Compound	Space group	System	Functional	Remark	Result
non-crystalline In–Ga–Zn oxide with [In]:[Ga]:[Zn] = 1:1:4	-	O atom (bonded to 4 Zn; 2.62 Å from the defect) at an O vacancy holding one H (charge -1; as H on metal; the missing O was bonded to 1 In and 2 Zn; nearest metals Zn at 1.6 Å, Zn at 1.8 Å, In at 1.8 Å, Zn at 2.8 Å and In at 2.9 Å)	DFT-r2SCAN	such values missed their lab check; a learned potential made the glass; metals trap two of the electrons, and in HSE06 such forms are almost never as stable as charge +1	C_Q (e²qQ/h) of ¹⁷O 1.32 MHz; EFG asymmetry parameter η 0.45
GaN (gallium mononitride)	-	boron–cadmium defect pair (B_Ga–Cd_Ga), charge -1, C1 symmetry, local vibrational mode: the 7th highest of 7, in a phonon gap	DFT-r2SCAN	-	squared amplitude of the normalised mass-weighted eigenvector on one N atom at a distance of 1.57 Å from the defect B 0.24; fraction of the mode's kinetic energy localized on the defect's B atom 0.22; squared amplitude of the normalised mass-weighted eigenvector on one N atom at a distance of 1.65 Å from the defect B 0.16; squared amplitude of the normalised mass-weighted eigenvector on one N atom at a distance of 1.69 Å from the defect B 0.13; squared amplitude of the normalised mass-weighted eigenvector on one N atom at a distance of 1.71 Å from the defect B 0.07; angle between the c axis and the displacement of the defect B atom 62 °
interstitial H near the interface of SiO2 on Si0.75Ge0.25(110) strained to Si	-	0.3 Å into the Si0.75Ge0.25 from interface 1, bonded to 2 Si at charge +1, bonded to 1 Si at charge -1	TASK	one site in one model; the same calculation in HSE06 missed its lab check	ε(+1/-1) − E_VBM, Si0.75Ge0.25 0.32 eV
tetragonal rutile tin(IV) oxide	-	indium–indium defect pair (In_Sn–In_Sn), charge +1, spin 3/2, about C1 symmetry, nucleus: Sn with 6 O at 2.01 to 2.16 Å, 5.17 Å from the atom with the most spin	r2SCAN on HSE06 geometries	a lower, rearranged state exists; a state with opposed spins is lower; the ground state is unsure	net unpaired spin inside the atomic Voronoi polyhedron -0.007 electrons
(101) surface of α-cristobalite SiO2 with 4.9 Q³ silanols/nm²	-	band of the Si-O stretch of OH bonded to Si (mixed with the wag of SiH2 bonded to N and O; the lower in wavenumber of 2 such; 2 modes per cell) at the reacting site after the step O-SiMe3* + SiH2(NEt2)2 → O-SiH2(NEt2)* + SiMe3(NEt2) (earlier: SiMe3(NMe2) binds at O-H and loses NMe2 as HNMe2), 1.6 nm² cell	r2SCAN+rVV10	the product may have lower forms	average bond length for the stretching mode 1.632 Å; Cartesian interatomic force constant along the bond 25.6 eV/Å²; relative contribution of the named vibration to the band 42 %
amorphous SiO2 containing one OH for every six silicon atoms (simulated as Si36O75H6)	-	reaction Si-OH + CH3OH → Si-OCH3 + H2O of one molecule with one Si-OH bond, at one 1.61 Å bond picked as typical, with the attacked Si bonded to 4 O, and the leaving O to 1 H and 1 Si at an angle of 123° to the bond, before the molecule comes	r2SCAN+rVV10	the glass is a bond-switching model	Bader charge on the attacked Si atom 3.26 e; net Bader charge on the departing O -1.47 e
TiSi (titanium monosilicide)	Pnma	iodine in an interstitial position (I_i), I takes a site of Si and pushes that atom out, under 1 bar of I2, if no compound forms	r2SCAN+rVV10 on rescaled r2SCAN geometries	not checked against measurements; the lowest interstitial has a host atom off its site, which may take a high barrier to reach; in the undisturbed crystal it would dissolve less, bind to vacancies much more strongly and perhaps move faster; the small cell strains the interstitial, raising its energy	common logarithm of the equilibrium I-to-host atom ratio in solid solution at 100 °C -114.3; common logarithm of the equilibrium I-to-host atom ratio in solid solution at 400 °C -65.5; common logarithm of the equilibrium I-to-host atom ratio in solid solution at 800 °C -42.8
reaction SiH2Cl2* → SiH2Cl* + Cl* on Ru/Si-terminated CsCl-type RuSi(110) with 3.1 PF3 per nm² preadsorbed	-	0.97 nm² cell	RPBE//rev-vdW-DF2	it may split as it lands; the barrier may be too high, as the path starts above the reactants' lowest state	transition-state energy relative to the adsorbed reactant 1.00 eV
the transition state of the gas-phase ligand exchange WBr5 + SiH2I2 → WBr4I + SiH2BrI	-	doublet path	ωB97X-D3(BJ)	-	magnitude of ν_imag 87 1/cm; net Hirshfeld charge on the first reactant moiety 0.01 e; summed atomic spin populations Σρ_spin of the reactant 1 fragment 0.96
amorphous In-Ga oxide (In:Ga = 1:2)	-	O atom (bonded to 3 Ga; 3.38 Å from the defect) at interstitial H (charge -1; as H on metal; nearest metals Ga at 1.6 Å, Ga at 1.8 Å, Ga at 2.9 Å, Ga at 3.1 Å and In at 3.2 Å)	DFT-r2SCAN	not checked against measurements; a learned potential made the glass; usually not the lowest form at this charge; includes a lasting rearrangement of the glass; without the cell's charged background, about 0.2 eV higher per unit of positive charge; with the core hole its sign may differ	initial-state chemical shift of the O 1s binding energy from its mean in the defect-free film -0.10 eV; initial-state O 1s core-level binding energy shift relative to the same atom in the defect-free structure -0.11 eV
water-induced Ga–N bond scission in aqueous GaCl2(H2O)-NHGa(OH)2(H2O) (a molecular model of GaN)	-	3 further explicit waters, in pure water, hydrolysis	PBE0-D3(BJ)/SMD//B3LYP-D4	this method missed its lab check; the change with temperature is unreliable; the metal has fewer neighbors than in many solids, so may react far more easily than its film; the metal may hold too few waters; ωB97M-V's barriers on metals are below measured ones; forms with a further bridge, which can be much lower, were left out	log₁₀(k_TST/s⁻¹) per bond (pure H₂O, 80 °C) 4.1; log₁₀(k_TST/s⁻¹) per bond (pure H₂O, 160 °C) 4.1
NO on Se's site in free-standing monolayer 1T-PtSe2	-	-	r2SCAN+rVV10	depends on the cell's size; such values missed their lab check	(−/0) acceptor level above the valence band 1.32 eV; (−/0) acceptor level below the conduction band 0.26 eV; position of the 0/-1 defect transition level relative to E_vac -4.63 eV
HfO2 in the tetragonal P42/nmc phase with 3.12% lanthanum and 3.12% vanadium substitution on the cation sublattice	-	stress-free, one quasi-random Hf30LaVO64 cell	DFT-HSE06	the same calculation in r2SCAN+rVV10 missed its lab check; the tetragonal cell is distorted, and is tetragonal only on average; linear only in small fields	tr(ε^S)/3 (static, relative) 31.9; minimum principal value of the static relative permittivity tensor at fixed strain 19.1; intermediate principal component of the static permittivity tensor (clamped) 35.1; largest principal static εr at constant strain 41.5
bare Ru(0001) surface	-	band of the symmetric Si-C stretch of CH3 bonded to Ru and Si (one mode per cell) at the reacting site before the step SiMe3* → SiMe2* + Me* (earlier: SiMe3(NMe2) dissociates at its bond to NMe2), 1.0 nm² cell	DFT-PBEsol	such values missed their lab check in r2SCAN+rVV10	wave number (harmonic) 560 1/cm
Ta(110) with 0.8×10¹⁴ Cl/cm² on its terrace	-	etch step *Ta + *Cl → TaCl(g) (the Ta is an adatom, and takes Cl from the terrace), 1.23 nm² cell	r2SCAN+rVV10	-	ZPE correction to the activation energy -0.02 eV
amorphous In-Ga-Zn oxide (In:Ga:Zn = 1:4:1)	-	O atom (bonded to 1 In, 2 Ga and 1 Zn; 2.43 Å from the defect) at interstitial H (charge -1; as H on metal; nearest metals Ga at 1.7 Å, Ga at 1.8 Å, Ga at 2.6 Å, Zn at 2.7 Å and In at 3.1 Å)	LAK on r2SCAN geometries	such values missed their lab check; a learned potential made the glass; usually not the lowest form at this charge	C_Q (e²qQ/h) of ¹⁷O -3.14 MHz
single B atom inserted into amorphous Ti37Al27C36	-	mean over cells	r2SCAN on a learned potential's geometries	a learned potential made the glass	⟨a⟩ along the easiest percolating path 1.4 Å
the intermediate in the aqueous oxidation of the Ge-Si bond of GeH(OH)2-SiH3 (a cluster model of SiGe) by ClO⁻	-	3 further explicit waters, etchant at 1 mol/L, multistep oxidation; at this point: with the bond whole	B3LYP-D4/C-PCM	-	Ge–Si_LG distance (LG: leaving group) 2.562 Å
anatase TiO2(001) hydroxylated to 4.7 terminal OH groups/nm²	-	F atom (bonded to Ti of the surface) of intact adsorbed ClF3, coverage 0.78 per nm²	r2SCAN ΔSCF on r2SCAN+rVV10 geometries	its lab check passed, but had no case like this; the real surface's full reconstruction is left out; partly dissociated, with a bond stretched by over 18%	binding energy Eb of the fluorine 1s level with respect to the vacuum level of the surface without adsorbates (calibrated to one measured line) 689.79 eV
aqueous oxalic acid attack breaking the Al-O bond of Al(OH)2(H2O)-OAl(OH)2(H2O) (Al2O3 cluster model)	-	3 further explicit waters, etchant at 1 mol/L, a path on which the metal first binds the new group	ωB97M-V/SMD//B3LYP-D4	this method missed its lab check; includes the metal's uptake of water; the metal may hold too few waters; forms with a further bridge, which can be much lower, were left out	ΔE_elec of the product complex vs. separated reactants -177.4 kJ/mol
(110) surface of ZnF2 with one extra ZnF2 unit	-	ligand transfer F* + HCl → Cl* + HF, which hands Cl to the added Zn atom (originally bonded to 5 F), 1.65 nm² cell	r2SCAN+rVV10	the product has a lower form	Cl-Zn distance of the newly formed bond in the product 2.09 Å
a single Ru adatom on one layer of pseudomorphic Zn on Cu(100)	-	-	transition-state theory on r2SCAN+rVV10	not checked against measurements; a lower site may have been missed; the adatom is metastable, as it's lower once it enters or rearranges the surface; the adatom is partly embedded, or the surface buckles under it; probably depends on the cell's size; functionals disagree on its spin; the added element's arrangement is assumed; the prefactor is assumed, and may be tenfold off	Γex per path for adatom exchange with a surface atom at 25 °C 270 s⁻¹; Γex per path for adatom exchange with a surface atom at 100 °C 29000 s⁻¹; Γex per path for adatom exchange with a surface atom at 250 °C 6.1e+06 s⁻¹; Γex per path for adatom exchange with a surface atom at 400 °C 1.2e+08 s⁻¹
CoSi (cobalt monosilicide)	P2_13	boron atoms randomly occupying silicon lattice sites, 3.1 per 100 lattice sites, or 6% of the Si sites, begun with parallel moments	LDA on PBEsol geometries	-	g(EF), electronic density of states per atom at the Fermi level 0.45 states/(eV atom)
a free-standing (0001) film of 7 cation layers cut from wurtzite (P63mc) ZnO	-	2×2 cell, with 2 × (OH⁻ added on the positive face and H⁺ added on the negative face), doped with 1 In for Zn and 1 N for O per 36 Å² cell, dopants in the outermost cation layer at the polarization's negative face	r2SCAN on r2SCAN+rVV10 geometries	not checked against measurements; sensitive to the arrangement of H	dopant-induced shift in the vacuum-level step ΔE_vac (P+ surface minus P− surface) -0.39 eV
Sn_Ga near the a-HfO2/a-InGa3Zn2O8 interface	-	0.4 Å into the amorphous InGa3Zn2O8 from interface 2, at a site bonded to 4 O	DFT-r2SCAN	one site in one model; shallow levels aren't counted	charge state stable throughout the band gap of amorphous InGa3Zn2O8 1 e
gaseous CClI	-	name: chloroiodomethylene	G0W0@ωB97X-D3(BJ)//ωB97X-D3(BJ)	-	vertical ionization energy from occupied level 7 (counted from the HOMO, degenerate levels as one) 18.9 eV
reaction Ti(N(CH3)2)3(Cp)* + H* → Ti(N(CH3)2)3* + CpH* on Si-terminated C54-TiSi2(111) precovered with 13.2 H per nm²	-	1.82 nm² cell	rev-vdW-DF2	this method missed its lab check on clean surfaces' barriers; the surface itself rearranges; the layer rearranges into a lower form than its reference; the layer has a lower arrangement that the search missed; the search may have missed a lower arrangement of the layer; may include a further rebuilding of the surface; the barrier may be too low, as DFT didn't follow the whole path; only an estimate, as no saddle converged	activation energy relative to the separately adsorbed reactants 1.38 eV
amorphous InZnO_x (In/Zn = 5/1)	-	O atom (bonded to 3 In and 1 Zn; 3.70 Å from the defect) at interstitial H (charge +1; as a hydroxyl; nearest metals In at 2.6 Å, In at 2.6 Å, In at 2.6 Å, In at 2.8 Å and In at 3.4 Å)	DFT-r2SCAN	such values missed their lab check; a learned potential made the glass	C_Q (e²qQ/h) of ¹⁷O 2.11 MHz; EFG asymmetry parameter η 0.60
F-43m AlP host with carbon incorporated at 3.12% of the phosphorus lattice positions (7.6×10²⁰ cm⁻³)	-	periodic array of neutral dopants, at the undoped r2SCAN lattice	DFT-r2SCAN	not checked against measurements	average relative change in lattice parameter for an unconstrained cell -0.533 %; dopant-induced linear strain normalized to dopant density -7.01 Å3; calculated bandgap variation arising from impurity-induced lattice strain alone -0.029 eV
the reaction Si2H6* → SiH3SiH2* + H* on Si-terminated Mo3Si(110) precovered with 3.7 PF3 per nm²	-	1.35 nm² cell	harmonic transition-state theory on rev-vdW-DF2	this method missed its lab check on clean surfaces' barriers; the layer rearranges into a higher form than its reference, and a lower one may exist	200 °C forward rate constant, log10(k/s⁻¹) 12.4; 300 °C forward rate constant, log10(k/s⁻¹) 12.6; 400 °C forward rate constant, log10(k/s⁻¹) 12.7; log10 of the reverse rate coefficient in s⁻¹ per surface site at 300 °C, for unit coverages of the reacting species 8.4; log10 γ (reaction probability per gas-phase collision with the surface, no blocking by the layer, 300 °C) 0.0
non-crystalline In–Ga–Zn oxide with [In]:[Ga]:[Zn] = 1:1:2	-	O atom (bonded to 1 Ga and 3 Zn; 3.84 Å from the defect) at an O vacancy (charge +2; the missing O was bonded to 4 Zn; nearest metals Zn at 1.9 Å, Zn at 2.2 Å, Zn at 2.4 Å, Zn at 2.7 Å and Zn at 2.9 Å)	DFT-r2SCAN	such values missed their lab check; a learned potential made the glass	C_Q (e²qQ/h) of ¹⁷O 2.91 MHz; EFG asymmetry parameter η 0.79
CoSi2(111) without adsorbates, its outer trilayer consisting of one Co plane between two Si planes	-	Cl atom (bonded to Si of the surface) of reacted WCl6 (split into Cl5W (on Co and Si) and Cl (on Si)), coverage 0.91 per nm²	RPBE ΔSCF on r2SCAN+rVV10 geometries	not checked against measurements; other products may be lower	Cl 2p3/2 BE shift (after adding the work function of the surface without adsorbates, reference: Cl attached to W in WCl6 vapor) -2.22 eV